Formula	Case	Functional	Remark	ΔEf(min) + ΔEm(long-range) for charge state +1 [eV]
H interstitial in amorphous Ga-Zn-O (Ga:Zn = 2:1)	simulation cell of 168 atoms, sample ID 1, Fermi level at the conduction band bottom, energies vs. ½H₂	HSE06 (relaxed in HSE06)	a learned potential made the glass; the activation energy is too high, to judge by measurements	1.07
H in an interstitial position in amorphous In-Ga-Sn-Zn oxide (In:Ga:Sn:Zn = 2:1:1:2)	simulation cell of 145 atoms, sample ID 5, Fermi level at the conduction band bottom, energies vs. ½H₂	DD-PBE0	a learned potential made the glass; the activation energy is too high, to judge by measurements on In-Ga-Zn oxides	0.35
H_i in a-In-Sn-Zn-O (In:Sn:Zn = 4:1:1)	simulation cell of 150 atoms, sample ID 6, Fermi level at the conduction band bottom, energies vs. ½H₂	HISS	a learned potential made the glass; the activation energy is too high, to judge by measurements on In-Ga-Zn oxides	0.33
H_i in a-In-Al-Zn-O (In:Al:Zn = 3:1:2)	simulation cell of 154 atoms, sample ID 2, Fermi level at the conduction band bottom, energies vs. ½H₂	HISS	a learned potential made the glass; the activation energy is too high, to judge by measurements on In-Ga-Zn oxides	0.62
H interstitial in amorphous In-Ga-O (In:Ga = 2:1)	simulation cell of 180 atoms, sample ID 4, Fermi level at the conduction band bottom, energies vs. ½H₂	r2SCAN meta-GGA	a learned potential made the glass; the activation energy is too high, to judge by measurements	-0.11
interstitial H in amorphous InGaZnO4	168-atom sample no. 5, Fermi level at the conduction band minimum, against ½H2	HSE06 hybrid DFT	a learned potential made the glass; the activation energy is too high, to judge by measurements	0.22
H interstitial in amorphous In-Sn-O (In:Sn = 5:1)	simulation cell of 155 atoms, sample ID 3, Fermi level at the conduction band bottom, energies vs. ½H₂	r2SCAN meta-GGA	a learned potential made the glass; the activation energy is too high, to judge by measurements on In-Ga-Zn oxides	-0.43